First-principles data

## monoclinic HfO2 in P21/c, Sn on Hf's site next to interstitial N, charge 0, spin 1/2, about C1 symmetry, nucleus: O with 1 N at 1.32 Å and 2 Hf at 2.15 to 2.48 Å, part of the defect, 1.32 Å from the atom with the most spin
HSE06 results
isotropic ¹⁷O hyperfine coupling a: -36.1 MHz
axial ¹⁷O hyperfine coupling b (A∥ = a + 2b): -64.8 MHz
quadrupole coupling eQVzz/h of ¹⁷O: -9.90 MHz
field-gradient asymmetry η: 0.76
net spin on the atom (in its Voronoi cell): 0.361 electrons
net s spin on the atom (in its PAW sphere): 0.006 electrons

## a Si vacancy near the interface of HfO2/SiO2 on Si(001), 4.4 Å into the Si from interface 1, the upper (001) face of Si against SiO2, at a site bonded to 4 Si
HISS results
remark: one site in one model; a nearby site is lower; a lower state of another sort isn't counted; the defect moves or rebonds away from this site; the same calculation in HSE06 missed its lab check
transition level above valence band of Si (-1/-2): 1.39 eV